Simulation summary

Crystal, Symmetry, Method, Result
RbV2MoO8, "P-1, no. 2", r2SCAN+U, density of states effective mass for electrons 3.5 m_e; CB effective density of states at room temperature 1.6e+20 cm⁻³; spacing of the two lowest conduction bands in the spin channel of the CBM 0.37 eV; valence-band hole effective mass 4.4 m_e; m_dh* 9.7 m_e; effective density of states in the valence band at room temperature 7.6e+20 cm⁻³
Mg2PdBi, "Pmma, no. 51", r²SCAN, real permittivity ε′ at 633 nm -9.7; dielectric loss factor ε″ at 633 nm wavelength 11
Y4Pt5Zn, "C2/m, no. 12", r²SCAN, real permittivity ε′ at 633 nm -0.65; dielectric loss factor ε″ at 633 nm wavelength 13
Tl3PuS3, "P2_1/m, no. 11", r2SCAN+rVV10, average volume of thallium atoms by Bader partitioning 34.0 Å^3; average volume of plutonium atoms by Bader partitioning 20.3 Å^3; average volume of sulfur atoms by Bader partitioning 27.3 Å^3